Computed values

Formula	Symmetry	Method	Remark	Result
Sr3V5O12	Ia-3d	r2SCAN+U	not an altermagnet	spin polarisation of the current along its most favourable direction 0.00 %; largest altermagnetic band splitting 0.00 eV; avg. altermagnetic splitting ΔE_avg 0.000 eV
TiTcO4	P21212	r2SCAN+U	not an altermagnet	spin polarisation of the current along its most favourable direction 0.00 %; largest altermagnetic band splitting 0.00 eV; avg. altermagnetic splitting ΔE_avg 0.000 eV
BaSm2CuO5	P4/mbm	r²SCAN	-	spin polarisation of the current along its most favourable direction 0.00 %; largest altermagnetic band splitting 0.00 eV; avg. altermagnetic splitting ΔE_avg 0.000 eV; energy gain of the most stable altermagnetic configuration over the lowest non-altermagnetic one -1.8 meV per magnetic atom
NiWO4	I41md	r2SCAN+U	not an altermagnet	spin polarisation of the current along its most favourable direction 0.00 %; largest altermagnetic band splitting 0.00 eV; avg. altermagnetic splitting ΔE_avg 0.000 eV
Mn4CoGe	P42/mmc	r²SCAN	-	spin polarisation of the current along its most favourable direction 8 %; largest altermagnetic band splitting 0.70 eV; avg. altermagnetic splitting ΔE_avg 0.095 eV; energy gain of the most stable altermagnetic configuration over the lowest non-altermagnetic one 53.5 meV per magnetic atom
CuV2O6	C2	r2SCAN+U	not an altermagnet	spin polarisation of the current along its most favourable direction 0.00 %; largest altermagnetic band splitting 0.00 eV; avg. altermagnetic splitting ΔE_avg 0.000 eV
Co2O(SO4)	C2/m	r²SCAN	-	spin polarisation of the current along its most favourable direction 0.00 %; largest altermagnetic band splitting 0.00 eV; avg. altermagnetic splitting ΔE_avg 0.000 eV; energy gain of the most stable altermagnetic configuration over the lowest non-altermagnetic one -160.9 meV per magnetic atom
Sc2CrMoN4	P1	r²SCAN	not an altermagnet	spin polarisation of the current along its most favourable direction 0.00 %; largest altermagnetic band splitting 0.00 eV; avg. altermagnetic splitting ΔE_avg 0.000 eV